Calculated properties

Crystal  Symmetry  Case  Method  Remark  Result  experiment
HfZrGe2O8  No. 21  -  CHGNet 0.3.0 (machine-learned potential)  -  shear modulus (Hill average) 41.29 GPa; Young's modulus (Hill average) 114.4 GPa; Poisson's ratio (Hill average) 0.385; longitudinal speed of sound in a polycrystal 6.136 km/s; transverse speed of sound in a polycrystal 2.650 km/s; elastic Debye temperature 381.2 K  -
Sn5Si3  P3m1  -  PET-OMAD-S (machine-learned potential)  -  shear modulus (Hill average) 21.13 GPa; Young's modulus (Hill average) 55.58 GPa; elastic constant C11 76.31 GPa; elastic constant C12 36.55 GPa; elastic constant C13 31.93 GPa; elastic constant C33 100.0 GPa  -
TaWCo4  No. 216  -  MACE-MPA-0 (machine-learned potential)  -  shear modulus (Hill average) 89.98 GPa; Young's modulus (Hill average) 240.4 GPa; elastic constant C11 357.5 GPa; elastic constant C12 187.3 GPa; elastic constant C44 93.40 GPa  -
Ir2PtPdSi4  No. 6  -  PET-MAD-S 1.6 (machine-learned potential)  -  shear modulus (Hill average) 98.91 GPa; Young's modulus (Hill average) 249.2 GPa; Poisson's ratio (Hill average) 0.260; longitudinal speed of sound in a polycrystal 5.184 km/s; transverse speed of sound in a polycrystal 2.952 km/s; elastic Debye temperature 399.7 K  -
Ag2Cu3NiSn2  No. 6  -  MACE-MPA-0 (machine-learned potential)  -  shear modulus (Hill average) 24.36 GPa; Young's modulus (Hill average) 67.24 GPa; Poisson's ratio (Hill average) 0.380; longitudinal speed of sound in a polycrystal 3.696 km/s; transverse speed of sound in a polycrystal 1.625 km/s; elastic Debye temperature 217.7 K  -
Hf2ZrSnS8  No. 121  -  SevenNet-0+D3(BJ) (machine-learned potential)  -  shear modulus (Hill average) 11.18 GPa; Young's modulus (Hill average) 32.39 GPa; elastic constant C11 159.5 GPa; elastic constant C12 93.65 GPa; elastic constant C13 75.70 GPa; elastic constant C33 142.6 GPa  -
TaNb3C2N2  No. 12  -  SevenNet-0 (machine-learned potential)  -  shear modulus (Hill average) 102.4 GPa; Young's modulus (Hill average) 273.9 GPa; Poisson's ratio (Hill average) 0.338; longitudinal speed of sound in a polycrystal 6.646 km/s; transverse speed of sound in a polycrystal 3.289 km/s; elastic Debye temperature 490.9 K  -
WTaGe2Si2  No. 99  -  PET-MAD-S 1.6 (machine-learned potential)  -  shear modulus (Hill average) 143.5 GPa; Young's modulus (Hill average) 334.8 GPa; elastic constant C11 289.7 GPa; elastic constant C12 100.5 GPa; elastic constant C13 84.21 GPa; elastic constant C33 400.7 GPa  -
Tl2Te5  No. 87  -  rev-vdW-DF2  -  shear modulus (Hill average) 12.64 GPa; Young's modulus (Hill average) 31.22 GPa; elastic constant C11 38.31 GPa; elastic constant C12 8.75 GPa; elastic constant C13 10.18 GPa; elastic constant C33 42.34 GPa  -
Mg3SSe2  No. 119  -  GGA-PBEsol  -  shear modulus (Hill average) 15.99 GPa; Young's modulus (Hill average) 43.45 GPa; elastic constant C11 78.67 GPa; elastic constant C12 30.43 GPa; elastic constant C13 45.48 GPa  -
TaIrO4  P21/c  -  MACE-MPA-0 (machine-learned potential)  -  shear modulus (Hill average) 91.28 GPa; Young's modulus (Hill average) 245.4 GPa; Poisson's ratio (Hill average) 0.344; longitudinal speed of sound in a polycrystal 5.803 km/s; transverse speed of sound in a polycrystal 2.829 km/s; elastic Debye temperature 430.6 K  -
V2MnCoBi2  No. 160  -  r²SCAN  -  shear modulus (Hill average) 36.71 GPa; Young's modulus (Hill average) 101.6 GPa; elastic constant C11 190.1 GPa; elastic constant C12 117.4 GPa; elastic constant C13 124.6 GPa  -
WSe3  P4/nmm  -  PET-MAD-S 1.6 (machine-learned potential)  -  shear modulus (Hill average) 14.02 GPa; Young's modulus (Hill average) 36.32 GPa; elastic constant C11 95.38 GPa; elastic constant C12 71.34 GPa; elastic constant C13 19.01 GPa; elastic constant C33 12.77 GPa  -
alpha-PbO2-type GeO2  No. 60  -  GGA-PBEsol  -  shear modulus (Hill average) 133.3 GPa; Young's modulus (Hill average) 337.6 GPa; Poisson's ratio (Hill average) 0.266; longitudinal speed of sound in a polycrystal 8.163 km/s; transverse speed of sound in a polycrystal 4.610 km/s  GeO2 (amorphous): shear modulus = 18 GPa, Poisson's ratio = 0.192; GeO2 (amorphous, glass): Young's modulus = 43.3 GPa; GeO2 (rutile, P42/mnm): longitudinal speed of sound = 8.56 km/s (298 K), transverse speed of sound = 4.9 km/s (298 K)
CdZnGeO4  No. 74  -  SevenNet-0 (machine-learned potential)  -  shear modulus (Hill average) 49.17 GPa; Young's modulus (Hill average) 131.2 GPa  -
PtS2  No. 164  -  PBE+D3(BJ)  -  shear modulus (Hill average) 48.64 GPa; Young's modulus (Hill average) 115.3 GPa; elastic constant C11 230.1 GPa; elastic constant C12 65.61 GPa; elastic constant C13 31.76 GPa; elastic constant C33 38.21 GPa  -
W2ReO9  Cmmm  -  PET-OMAD-S (machine-learned potential)  -  shear modulus (Hill average) 113.0 GPa; Young's modulus (Hill average) 280.9 GPa; Poisson's ratio (Hill average) 0.243; longitudinal speed of sound in a polycrystal 7.165 km/s; transverse speed of sound in a polycrystal 4.172 km/s; elastic Debye temperature 560.2 K  -
MgScS2I  No. 119  -  PET-MAD-S 1.6 (machine-learned potential)  -  shear modulus (Hill average) 17.38 GPa; Young's modulus (Hill average) 46.94 GPa; elastic constant C11 65.47 GPa; elastic constant C12 37.77 GPa; elastic constant C13 44.94 GPa; elastic constant C33 96.44 GPa  -
BaCa2Ti3O9  No. 65  -  rigid-ion Morse (force field)  -  shear modulus (Hill average) 94.26 GPa; Young's modulus (Hill average) 239.0 GPa; Poisson's ratio (Hill average) 0.268; longitudinal speed of sound in a polycrystal 7.944 km/s; transverse speed of sound in a polycrystal 4.474 km/s; elastic Debye temperature 649.5 K  -
MgCoTe2  No. 115  -  MACE-MPA-0 (machine-learned potential)  not the ground state  shear modulus (Hill average) 14.54 GPa; Young's modulus (Hill average) 38.62 GPa; elastic constant C11 63.44 GPa; elastic constant C12 19.81 GPa; elastic constant C13 30.44 GPa; elastic constant C33 49.50 GPa  -
CaTi2SnO6  No. 123  -  GGA-PBEsol  -  shear modulus (Hill average) 101.1 GPa; Young's modulus (Hill average) 257.6 GPa; elastic constant C11 342.8 GPa; elastic constant C12 114.9 GPa; elastic constant C13 114.7 GPa  -
Ga2AsSb  P-4m2  on the lattice of In2AsSb  vdW-DF-cx  doubtful  shear modulus (Hill average) 23.26 GPa; Young's modulus (Hill average) 48.77 GPa; elastic constant C11 52.19 GPa; elastic constant C12 -2.39 GPa; elastic constant C13 4.38 GPa; elastic constant C33 44.77 GPa  -
CdZn2S2Te  P3m1  -  PET-OMat-S (machine-learned potential)  -  shear modulus (Hill average) 20.51 GPa; Young's modulus (Hill average) 54.16 GPa; elastic constant C11 75.18 GPa; elastic constant C12 34.95 GPa; elastic constant C13 32.92 GPa; elastic constant C33 102.8 GPa  -
TaNbN2  No. 156  -  MACE-MPA-0 (machine-learned potential)  -  shear modulus (Hill average) 42.83 GPa; Young's modulus (Hill average) 120.9 GPa; elastic constant C11 280.5 GPa; elastic constant C12 198.4 GPa; elastic constant C13 195.4 GPa; elastic constant C33 301.7 GPa  -